According to GGA-PBEsol, tetragonal ScSr2NbO6 (scandium strontium niobium oxide) (space group P4/mmm) has an energy of formation of -3.2 eV/atom.
At the AM05 level, hexagonal intermetallic CoCu (space group P6_3/mmc) (remark: doubtful: it includes the strain energy of another functional's geometry) shows an energy of formation of 0.2 eV/atom.
According to GGA-PBEsol, HgTlAlTe4 (space group I-4) has an energy of formation of -0.2 eV/atom.
At the GGA-PBE level, Cr4Co8Ga3Al (space group R-3m) shows an energy of formation of -0.1 eV/atom.
At the PBE+U level, tetragonal Mn5Ni4Zn3O16 (manganese nickel zinc oxide) (space group P-4m2) shows an energy of formation of -1.7 eV/atom.
At the WC level, orthorhombic ScInN2 (scandium indium nitride) (space group Pna2_1) (remark: doubtful: it includes the strain energy of another functional's geometry) shows an energy of formation of -1.1 eV/atom.
According to r²SCAN, cubic ThP (thorium phosphide) (space group Pm-3m) has an energy of formation of -1.3 eV/atom. In experiments on ThP (Fm-3m), the formation enthalpy is -83.2 kcal/mol (single crystal, 298 K).
At the GGA-PBEsol level, trigonal Zr2NbN3 (zirconium niobium nitride) (space group P-3m1) shows an energy of formation of -1.7 eV/atom.
According to SevenNet-l3i5 (machine-learned potential), CdCu3S4 (space group P4mm) (remark: doubtful: it includes the strain energy of another functional's geometry) has an energy of formation of 0.0 eV/atom.
According to GGA-PBE, rhombohedral Ba3Cr2O8 (barium chromium oxide) (space group R-3m) has an energy of formation of -2.5 eV/atom.
At the SevenNet-l3i5 (machine-learned potential) level, tetragonal Pb2ZrHfO6 (lead zirconium hafnium oxide) (space group P4mm) shows an energy of formation of -2.5 eV/atom.
According to GGA-PBEsol, MgHg3Te4 (space group Cm) has an energy of formation of -0.3 eV/atom.
At the MS2 level, In3GaSb4 (space group Amm2) (remark: doubtful: it includes the strain energy of another functional's geometry) shows an energy of formation of -0.1 eV/atom.
At the PET-MAD-S 1.6 (machine-learned potential) level, Cu6CSe (space group P-6m2) shows an energy of formation of 0.5 eV/atom.
According to LDA, tetragonal HfVN2 (hafnium vanadium nitride) (space group P4/mmm) (remark: doubtful: it includes the strain energy of another functional's geometry) has an energy of formation of -2.0 eV/atom.
At the GGA-PBEsol level, L10 CoPt (space group P4/mmm) (spins ferromagnetic) shows an energy of formation of -0.1 eV/atom.